DFT results

At the DFT (r2SCAN) level, the (100) surface of V5Au in Cmmm (4.4 Å film) shows a surface energy of 2.4 J/m2.
At the DFT (r2SCAN) level, Cl incorporated on the S sublattice (site 4 of 4) in RbIn<sub>5</sub>S<sub>8</sub> in C2/m, monoclinic (site fraction 1/16) shows a lattice constant a of 19.38 Å, a lattice constant b of 3.850 Å, a lattice constant c of 9.576 Å, a mean distance from the doped site to its 3 nearest neighbours of 2.844 Å and a change in volume per atom of 1.746 %.
At the DFT (PBEsol) level, the (100) surface of Fe2Co3Ni2 in C2/m (7.7 Å film) shows a work function of 4.3 eV.
According to BLYP, the (010) surface of Sc2IrCoGa4 in Amm2 (6.1 Å film) (remark: doubtful: it includes the strain energy of another functional's geometry) has a surface energy of 1.2 J/m2.
According to HSE06+D3(BJ), Y substituting for Bi (site 3 of 3) in BiTe in P-3m1 (1 in 18) (remark: doubtful: it includes the strain energy of another functional's geometry) has a substitution energy of -0.8 eV.
According to DFT (r2SCAN), Y incorporated on the Sr sublattice (17-fold site) in Sr<sub>3</sub>Mg<sub>3</sub>In<sub>8</sub> in Immm, orthorhombic (16.7% Y substitution) has a density of states within about 0.4 eV of the Fermi level of 0.344 states/eV per atom.
At the DFT (r2SCAN) level, a neutral In vacancy (5-fold site) in a sheet of BiIn3Te6 (40-atom cell, from the pure elements) (remark: doubtful: the cells may differ in a second way, such as a distortion that only some of them made, so their differences needn't come from the stated change) shows a defect formation energy of 1.0 eV.
At the DFT (PBEsol) level, the (0001) facet of NpBr<sub>3</sub> in P6<sub>3</sub>/m, hexagonal (t<sub>film</sub> = 6.5 Å) (remark: doubtful: the run may have ended in a false, metastable or unconverged electronic or spin state) shows a work function of 4.5 eV.
According to hybrid DFT (HSE06), the (010) facet of Sc<sub>6</sub>SiSe<sub>5</sub> in C2/m, monoclinic (t<sub>film</sub> = 5.7 Å) (remark: doubtful: it includes the strain energy of another functional's geometry) has a surface energy of 0.8 J/m2.
According to HSEsol, the (001) facet of Pd<sub>8</sub>Cu<sub>2</sub>In in C2/m, monoclinic (t<sub>film</sub> = 11.8 Å) has a calculated band gap of 0.0 eV.
At the DFT (r2SCAN) level, the (010) facet of Ag<sub>3</sub>AuS<sub>2</sub> in Ibam, orthorhombic (t<sub>film</sub> = 19.0 Å) shows an ionization energy of 5.0 eV.
At the BEEF-vdW level, Ni substituting for Pt in PtPd2Ge4 in R-3m (1 in 4) shows a density of states within about 0.4 eV of the Fermi level of 0.384 states/eV per atom.